Simulation summary

compound & symmetry & functional & remark & formation energy [eV per atom] \\
\hline
Mg3CuAg2 & P4/mmm & r2SCAN+SOC & - & -0.15 \\
Mo₅Si (molybdenum silicide) & Cmmm & PET-OMat-S (machine-learned potential) & - & -0.06 \\
Ti₂PdRhZn₂In₂ & P4̄m2 & DFT (r2SCAN) & - & -0.42 \\
RbNaO & F-43m & DFT (PBEsol) & - & -0.98 \\
Cu2ZnCl4 & P-42m & r2SCAN+D3(BJ) & - & -0.92 \\
intermetallic Nb₂MoZn & P4/mmm & r2SCAN-L & - & -0.07 \\
Y8Ru2CoNi & P422 & DFT (r2SCAN) & - & -0.21 \\
ordered HgS₀.₂₅Se₀.₇₅ & P3m1 & DFT (PBEsol) & - & -0.20 \\
VSb₄ (vanadium antimonide) & C2/c & rMS-RPBEl & doubtful: it includes the strain energy of another functional's geometry & 0.06 \\
SrCaSeTe & R3m & PBEsol+D3(BJ) & doubtful: it includes the strain energy of another functional's geometry & -1.87 \\
Hf₄Ta₄SiGe₃ & Amm2 & hybrid DFT (HSE06) & - & -0.69 \\
intermetallic YZn₃Al₄ & P4/mmm & hybrid DFT (HSE06) & - & -0.23 \\
intermetallic Ti₂Ru₃AgAl₂ & I4̄m2 & vdW-DF3-opt1 & - & -0.58 \\
Sn₂GaSbS₅ & R3m & vdW-DF-cx & doubtful: it includes the strain energy of another functional's geometry & -0.47 \\
MgZnCdSe3 & P1 & DFT (r2SCAN) & - & -1.02 \\
TaAu5 & C2/m & DFT (r2SCAN) & - & 0.02 \\
intermetallic Ag₂CuIn & Pmm2 & MACE-MPA-0 (machine-learned potential) & doubtful: it relaxed to a cell whose proportions differ from the given one's by over 8% & 0.03 \\
intermetallic Ca₂LaSc & P4mm & rMS-RPBEl & - & 0.09 \\
HgMg₄S₂Te₃ & R3m & MACE-MPA-0 (machine-learned potential) & - & -0.88 \\
ordered Sn₀.₅Ge₀.₅Te₂ & P4̄2c & DFT (r2SCAN) & doubtful: it relaxed to a cell whose proportions differ from the given one's by over 8% & -0.09 \\
MgCdZn₂Te₄ (magnesium cadmium zinc telluride) & P4̄2m & DFT-LDA & - & -0.49 \\
ScBrI2 & C2/m & r2SCAN+D3(BJ) & - & -1.80 \\
CsTlInNbTe₄ & I222 & LAK & doubtful: it includes the strain energy of another functional's geometry & -0.61 \\
intermetallic Cu₂AuIn & P4/mmm & SCAN+rVV10 & - & -0.10 \\
intermetallic Ti₃Co₂Cu & P4/mmm & rMS-RPBEl & doubtful: it includes the strain energy of another functional's geometry & -0.35 \\
Nb3C & Cmcm & vdW-DF2 & - & -0.09 \\
Ba₂NCl & R3̄m & optB88-vdW & doubtful: it includes the strain energy of another functional's geometry & -1.59 \\
ordered Hf₀.₅Ti₀.₅C & Pmmn & DFT (r2SCAN) & - & -1.04 \\
Ni₅InTe (nickel indium telluride) & P4/mmm & DFT (r2SCAN) & - & -0.02 \\
HgBe₃S₂Te₂ & P3m1 & DFT (r2SCAN) & - & -0.55 \\
Ag2CdZrSe2Te2 & Fmm2 & DFT (PBEsol) & - & -0.41 \\
Cd₂OS & I4̄2d & DFT (r2SCAN) & - & -0.97 \\